| Compound | Symmetry | System | Method | Surface energy γ [J/m^2] |
|---|---|---|---|---|
| Si2O3Se | Ima2 | (110) surface | r2SCAN | 1.13 |
| (103) Ta2Co2AlSb surface | I-42d, no. 122 | no spin | r2SCAN+rVV10 | 2.83 |